Compound, System, Functional, Result
gas-phase MoI4···SiH2Cl2 adduct formed prior to ligand exchange to MoHI3 and SiHCl2I, triplet, ωB97X-D3(BJ), Si–I separation for the bond created by the reaction 3.92 Å; Si-I Mayer bond order (bond formed by the reaction) 0.00
gas-phase conversion of SiH2I2 to SiH2BrI via protonolysis by HBr with release of HI, -, ωB97X-D3(BJ), R_Si–I (reacting bond in reactant 1) 2.41 Å; Mayer bond order in reactant 1 of the Si–I bond involved in the reaction 1.18; Hirshfeld partial charge on the Si atom of the first reactant 0.24 e; second reactant's reacting H–Br bond length 1.42 Å; Mayer bond order (MBO) of the reactive H–Br bond in the second reactant 0.99
"reactant-side complex (gas-phase silylation, CuI + Si2Cl6 → Cu(SiCl3) + SiCl3I)", singlet, ωB97X-D3(BJ), Si–I separation for the bond created by the reaction 5.44 Å; Si-I Mayer bond order (bond formed by the reaction) 0.00